{"compound": "tantalum disilicide", "space_group": "P6222", "system": "free-standing wire, 0.65 nm across and running along [0001],, 15 atoms/cell, cell formula Ta5Si10, 300 K, I ∥ wire axis", "method": "RPBE on rescaled r2SCAN geometries", "remark": "not checked against measurements; partly reconstructed from the ideal cut", "ballistic-limit conductance (chemical potential shift Δμ = -0.2 eV) [G₀]": 0.883, "ballistic-limit conductance (chemical potential shift Δμ = -0.1 eV) [G₀]": 1.89, "ballistic-limit conductance (chemical potential shift Δμ = +0.1 eV) [G₀]": 2.13, "ballistic-limit conductance (chemical potential shift Δμ = +0.2 eV) [G₀]": 2.99}
{"compound": "a free-standing (001) film of 6 cation layers cut from monoclinic (P21/c) HfO2", "system": "2×1 cell, bare, doped with 1 Al for Hf and 1 F for O per 53 Å² cell, dopants in the outermost cation layer", "method": "one-shot HSE06 on r2SCAN+rVV10 orbitals and geometries", "remark": "the same calculation in r2SCAN+rVV10 missed its lab check; includes a lasting rearrangement of the host", "solute segregation energy E_segr from the film's mid-thickness (negative for favourable segregation) [eV per Al]": -2.008}
{"compound": "α-germanium", "system": "defect pair of substitutional P and a lattice vacancy, at the measured lattice, charge -2, spin 1/2, about Cs symmetry, nucleus: Ge with 4 Ge at 2.45 to 2.46 Å, 4.29 Å from the atom with the most spin, mean of 2 alike", "method": "DD-PBE0 on HSE06 geometries", "remark": "probably depends on the cell's size; sensitive to the k-mesh", "∫(ρ↑ − ρ↓) dV over the atom's Voronoi cell [electrons]": 0.019}
{"compound": "an extra B atom in amorphous Ru50Ta50", "system": "mean over cells, without zero-point energy", "method": "r2SCAN", "remark": "not checked against measurements; a learned potential made the glass", "ΔE_sol per atom at the most stable site, referenced to α-B (rhombohedral) [eV]": -1.30}
{"compound": "wurtzite ZnO", "space_group": "P63mc", "system": "Pd on Zn's site, charge 0, spin 1, about Cs symmetry", "method": "r2SCAN on HSE06 geometries", "total spin population on the O atoms [electrons]": 0.63, "total spin population on the Pd atoms [electrons]": 1.32, "total spin population on the Zn atoms [electrons]": 0.05}
{"compound": "SiFI3* dissociation into SiI3* and F* on the Si-terminated C49-TiSi2(021) surface (a < c < b)", "method": "harmonic transition-state theory on rev-vdW-DF2", "remark": "this method missed its lab check on barriers; the surface itself rearranges; an adsorbate has partly split; the path may rise further; only an estimate, as no saddle converged", "300 °C reverse rate constant per site at unit coverages, log10(k/s⁻¹)": 3.0}
{"compound": "elementary step CH3CH2I* → C2H5* + I* over Ru(0001) in the presence of 1.3 adsorbed PhEt molecules per nm²", "system": "1.59 nm² cell, PhEt: ethylbenzene", "method": "harmonic transition-state theory on optB88-vdW//rev-vdW-DF2", "remark": "the same calculation in rev-vdW-DF2 missed its lab check on clean surfaces' barriers", "log10(kf/s⁻¹) at 200 °C": 9.9, "log10(kf/s⁻¹) at 300 °C": 10.5, "log10(kf/s⁻¹) at 400 °C": 10.9, "300 °C reverse rate constant per site at unit coverages, log10(k/s⁻¹)": -1.4}
{"compound": "(10-10) surface of LaCl3", "system": "reaction La* + Cl* + HCOOH(g) → La(HCOO)* + HCl(g) at a top La atom (originally bonded to 8 Cl), surface area of 1.96 nm² per cell", "method": "HSE06-D3(BJ)//r2SCAN+rVV10", "remark": "not checked against measurements", "reaction energy ΔE for taking up the ligand [eV]": -0.28}
{"compound": "C2H5(ads) → CH3CH(ads) + H(ads) on the Ir(100) surface", "method": "harmonic transition-state theory on optB88-vdW//rev-vdW-DF2", "remark": "the same calculation in rev-vdW-DF2 missed its lab check on barriers", "log10(kf/s⁻¹) at 200 °C": 11.5, "log10(kf/s⁻¹) at 300 °C": 11.7, "log10(kf/s⁻¹) at 400 °C": 11.8, "300 °C reverse rate constant per site at unit coverages, log10(k/s⁻¹)": 7.5}
{"compound": "gas-phase abstraction by OH from Ir(N,N'-dimethylacetamidinate)(CO)2, giving Ir(CH3NC(CH2)NCH3)(CO)2 + H2O", "system": "Me-amd: N,N'-dimethylacetamidinate", "method": "transition-state theory with Eckart tunneling on ωB97M-V//ωB97X-D3(BJ)", "remark": "not checked against measurements; overstated, as the saddle lies below the reactants", "log10 of the fraction of collisions leading to reaction at 100 °C (high-pressure limit)": -2.6, "log10 of the fraction of collisions leading to reaction at 200 °C (high-pressure limit)": -3.2, "log10 of the fraction of collisions leading to reaction at 300 °C (high-pressure limit)": -3.6, "log10 of the fraction of collisions leading to reaction at 400 °C (high-pressure limit)": -3.8}
{"compound": "hafnium diboride", "space_group": "P6/mmm", "system": "Pt diffusing by the vacancy mechanism, replacing hafnium, with a hafnium-site vacancy as its partner", "method": "PBEsol on r2SCAN geometries", "remark": "not checked against measurements; may not be converged with the cell's size", "vacancy–solute binding energy, positive for attraction [eV]": 0.46}
{"compound": "the reactant complex of the gas-phase protolysis GaF2I + HI → GaFI2 + HF", "system": "singlet", "method": "ωB97X-D3(BJ)", "relative entropy at 298 K and 1 bar (vs. separated reactants) [J/(mol K)]": -111.4, "Hirshfeld fragment charge (first reactant) [e]": -0.30}